| compound | symmetry | case | method | substitution energy E_sub [eV] |
|---|---|---|---|---|
| trigonal ordered W0.25Mo0.75STe | P3m1 | Cl(S) center (site 3 of 4), 1 in every 16 substituted | r2SCAN+rVV10 | 0.77 |